First-principles data

KBiS2 (R-3m), (11-20) surface, 6.2 Å film
functional: DFT-r2SCAN
electron affinity: 3.3 eV

Ta2O5 (tantalum pentoxide), film with its surfaces parallel to the (010) planes, thickness: approx. 13 Å
functional: DFT-PBEsol
electron affinity: 4.7 eV

MgCl2 (magnesium chloride) (Pmma), 2D sheet, 3-layer stack
functional: TPSS
electron affinity: 2.9 eV

CuAlTe2 (copper aluminum ditelluride) (I-42d), (110) facet, film thickness 8.6 Å
functional: PBE+D3(BJ)
electron affinity: 4.0 eV

orthorhombic barium chloride(010) (Pnma), film thickness 4.7 Å
functional: DFT-PBEsol
electron affinity: 2.1 eV

zinc-blende CdTe (F-43m), (110) surface, 11.6 Å film
functional: DFT-PBE
electron affinity: 3.8 eV
expt.: CdTe (F-43m): electron affinity = 4.5 eV (300 K)

YKC4(010) (C2/m), film thickness 5.8 Å
functional: DFT (LDA)
electron affinity: 3.5 eV

Na3PS4 (sodium thiophosphate), film with its surfaces parallel to the (001) planes, around 14 Å in thickness, indices relative to the ordered structure's axes, outermost S exchanged for O
functional: HSE06@PBE
electron affinity: 2.3 eV

CdMgAsCl(11-20) (P3m1), film thickness 6.6 Å
functional: DFT-HSE06
electron affinity: 4.0 eV

ordered InTe0.5Se0.5 (R3m), 2D sheet, 1 monolayer
functional: revPBE+D3
remark: doubtful
electron affinity: 3.8 eV

BaSnF6 (barium hexafluorostannate) (R-3), (11-20) facet, film thickness 11.4 Å
functional: DFT-PBE
electron affinity: 4.1 eV

GeSb2SeTe3, 2D sheet
functional: DFT-PBE
remark: doubtful
electron affinity: 4.9 eV

wurtzite InSb (P63mc), (10-10) surface, 8.0 Å film
functional: DFT-PBEsol
electron affinity: 3.9 eV
expt.: InSb (phase not stated): electron affinity = 4.59 eV (77 K)

PtHfS4 (P2/m), 2D sheet, 3-layer stack
functional: PBE+D3(BJ)
electron affinity: 5.1 eV

ordered GeS0.2Se0.4Te0.4(010) (Cm), film thickness 4.0 Å
functional: DFT-PBEsol
electron affinity: 3.7 eV

Sb2Se3 (antimony selenide) (Pnma), 2D sheet, 1 monolayer
functional: DFT (LDA)
electron affinity: 4.6 eV
expt.: Sb2Se3 (Pnma): electron affinity = 4.15 eV

InYSSe2 (R3m), 2D sheet, 2-layer stack
functional: PBE+D3(BJ)
remark: doubtful
electron affinity: 6.0 eV

CSi2 (Imm2), (100) surface, 6.4 Å film
functional: RPBE
electron affinity: 4.7 eV

ordered SnSe0.25S0.75 (Pm), 2D sheet, 2-layer stack
functional: DFT-PBE
remark: doubtful
electron affinity: 3.3 eV

SnSSe (P6_3mc), 2D sheet, 2-layer stack
functional: DFT (LDA)
remark: doubtful
electron affinity: 6.1 eV

ordered GaP0.25As0.75(010) (Cm), film thickness 8.0 Å
functional: DFT-PBE
electron affinity: 3.9 eV

W2MoS4Se2 (Cm), sheet, 2 layers
functional: r2SCAN+rVV10
remark: doubtful
electron affinity: 4.6 eV

Al2CS(11-20) (P3m1), film thickness 6.9 Å
functional: HSE06@PBE
electron affinity: 3.0 eV

ordered ZrSe1.5S0.5 (Cm), 2D sheet, 2-layer stack
functional: PBE+D3(BJ)
electron affinity: 5.3 eV